Computed values

r2SCAN+U run on Ba2Fe2O5 (P4/mmm, tetragonal) finished: average partial charge on barium by Bader partitioning = 1.55 e, average partial charge on iron by Bader partitioning = 1.78 e, average partial charge on oxygen by Bader partitioning = -1.33 e
r2SCAN meta-GGA run on Sc2PtSi2 (Immm, orthorhombic) finished: average partial charge on scandium by Bader partitioning = 1.54 e, average partial charge on platinum by Bader partitioning = -2.02 e, average partial charge on silicon by Bader partitioning = -0.53 e
r2SCAN meta-GGA run on NiCuZn2 (Pmmn, orthorhombic) finished: average partial charge on nickel by Bader partitioning = -0.27 e, average partial charge on copper by Bader partitioning = -0.12 e, average partial charge on zinc by Bader partitioning = 0.19 e
r2SCAN meta-GGA run on Ti2RhAu6 (C2/m, monoclinic) finished: average partial charge on titanium by Bader partitioning = 1.59 e, average partial charge on rhodium by Bader partitioning = -0.43 e, average partial charge on gold by Bader partitioning = -0.46 e
r2SCAN+rVV10 run on Ba6RhP2Cl3 (C2/m, monoclinic) finished: average partial charge on barium by Bader partitioning = 1.32 e, average partial charge on rhodium by Bader partitioning = -1.58 e, average partial charge on phosphorus by Bader partitioning = -1.86 e, average partial charge on chlorine by Bader partitioning = -0.88 e
r2SCAN meta-GGA run on Y2WCoSi2C (Cm, monoclinic) finished: average partial charge on yttrium by Bader partitioning = 1.71 e, average partial charge on tungsten by Bader partitioning = 0.23 e, average partial charge on cobalt by Bader partitioning = -0.31 e, average partial charge on silicon by Bader partitioning = -0.88 e, average partial charge on carbon by Bader partitioning = -1.59 e
r2SCAN meta-GGA run on B2 IrAl (Pm-3m, cubic) finished: average partial charge on iridium by Bader partitioning = -2.29 e, average partial charge on aluminum by Bader partitioning = 2.29 e
r2SCAN meta-GGA run on Y7RuS5 (Cmc21, orthorhombic) finished: average partial charge on yttrium by Bader partitioning = 1.61 e, average partial charge on ruthenium by Bader partitioning = -2.97 e, average partial charge on sulfur by Bader partitioning = -1.66 e
r2SCAN+rVV10 run on Na4Y3PaSe8 (R-3m) finished: average partial charge on sodium by Bader partitioning = 0.86 e, average partial charge on yttrium by Bader partitioning = 1.93 e, average partial charge on protactinium by Bader partitioning = 1.99 e, average partial charge on selenium by Bader partitioning = -1.40 e
r2SCAN meta-GGA run on Sr2MgPd4Ge3 (P-4m2, tetragonal) finished: average partial charge on strontium by Bader partitioning = 1.40 e, average partial charge on magnesium by Bader partitioning = 1.50 e, average partial charge on palladium by Bader partitioning = -0.94 e, average partial charge on germanium by Bader partitioning = -0.18 e
r2SCAN meta-GGA run on Ca2Ru5B4 (Fmmm, orthorhombic) finished: average partial charge on calcium by Bader partitioning = 1.40 e, average partial charge on ruthenium by Bader partitioning = -0.31 e, average partial charge on boron by Bader partitioning = -0.31 e
r2SCAN meta-GGA run on Fe2RuRh9 (P4/mmm, tetragonal) finished: average partial charge on iron by Bader partitioning = 0.77 e, average partial charge on ruthenium by Bader partitioning = 0.25 e, average partial charge on rhodium by Bader partitioning = -0.20 e